Computed values

In$_2$AlAs$_2$Sb (Cm) | TPSS (remark: doubtful: it includes the strain energy of another functional's geometry) | formation energy from the elements -0.20 eV/atom
HfPTe (Immm) | DFT-PBEsol | formation energy from the elements -0.91 eV/atom
Na$_2$Li$_2$PtO$_4$ (Cm) | DFT-PBEsol | formation energy from the elements -1.28 eV/atom
K$_2$SiP$_2$ (Ibam) | MACE-MPA-0+D3(BJ) (machine-learned potential) | formation energy from the elements -0.52 eV/atom
K2NiF4-type dicalcium silicate (I4/mmm) | DFT-PBEsol | formation energy from the elements -3.03 eV/atom; vs observed: Ca2SiO4 (β (larnite), P21/c): formation enthalpy -2255 kJ/mol (298.15 K)
CsTlTe (P3m1) | DFT (LDA) (remark: doubtful: it includes the strain energy of another functional's geometry) | formation energy from the elements -0.60 eV/atom
Nb6Mo5Mn (Immm) | DFT-HSE06 (remark: doubtful: it includes the strain energy of another functional's geometry) | formation energy from the elements 0.02 eV/atom
ZnAlGaSe2S2 (P222) | MS1 | formation energy from the elements -0.83 eV/atom
ordered Sr$_{0.5}$Ca$_{1.5}$Zn (P4mm) | optPBE-vdW (remark: doubtful: it includes the strain energy of another functional's geometry) | formation energy from the elements -0.21 eV/atom
Nb$_3$GaN (Cmcm) | r²SCAN-L | formation energy from the elements -0.77 eV/atom
Ba$_6$Se$_4$S (C2/m) | DFT-r2SCAN | formation energy from the elements -2.14 eV/atom
Sc6RuGa2 (P-62m) | PET-OMat-S (machine-learned potential) | formation energy from the elements -0.45 eV/atom